gas-phase protolysis Pt(CH3)2(cod) + HCl → Pt(CH3)(cod)Cl + CH4, cod: 1,5-cyclooctadiene; PW6B95-D3(BJ)//ωB97X-D3(BJ) (remark: the same calculation in ωB97M-V missed its lab check on transition metals' reaction enthalpies); ΔH_rxn at 298 K: -128.4 kJ/mol
B2* on Rh(211); rev-vdW-DF2 (remark: this method missed its lab check); formation energy relative to BH3(g) and H2(g): -3.11 eV